When Cr3Si-type GeV3 is calculated with rev-vdW-DF2, the electronic density of states near the Fermi level (within about 0.4 eV) is 1.289 states/eV per atom.
When a substitutional carbon impurity at the nitrogen site (site 2 of 2) in N6Sc5Zr (#12) (1/18 substitution) is calculated with HSE06, the electronic density of states near the Fermi level (within about 0.4 eV) is 0.083 states/eV per atom.